First-principles data

With DFT (PBEsol), we obtain for a substitutional germanium impurity at the phosphorus site in 3C-GaP (q = -1) a diagonal element of the isotropic on-site force-constant matrix of Ge of 13.0 eV/Å².
With HSE06 hybrid DFT, we obtain for a substitutional germanium impurity at the zinc site in wurtzite ZnO (q = +2) an on-site force constant of Ge along the softest direction of 33.6 eV/Å², an on-site force constant of Ge along the intermediate principal axis of 35.5 eV/Å² and an on-site force constant of Ge along the stiffest direction of 35.5 eV/Å².
Calculations on a substitutional germanium impurity at the indium site in cubic In2O3 (In site with S6 symmetry, charge state +1) with HSE06 hybrid DFT yield an on-site force constant of Ge along the softest direction of 17.1 eV/Å², an on-site force constant of Ge along the intermediate principal axis of 22.6 eV/Å² and an on-site force constant of Ge along the stiffest direction of 22.6 eV/Å².
With DFT (PBEsol), we obtain for a substitutional germanium impurity at the aluminum site in zinc-blende AlAs (F-43m) (q = +1) a diagonal element of the isotropic on-site force-constant matrix of Ge of 10.9 eV/Å².